{"compound": "gaseous Ni(CH3N(CH3)CHCH(CH3)O)(dmap)", "system": "dmap: 1-dimethylamino-2-propoxide", "method": "ωB97M-V//ωB97X-V", "remark": "spin-contaminated", "ground-state multiplicity": 2}
{"compound": "amorphous Ga-Zn oxide (Ga:Zn = 5:1)", "system": "O atom (bonded to 3 Ga at 1.87 to 1.89 Å), defect-free, quenched sample 1", "method": "LAK on r2SCAN geometries", "remark": "such values missed their lab check; a learned potential made the glass", "¹⁷O quadrupole coupling C_Q (eQV_zz/h) [MHz]": 6.00}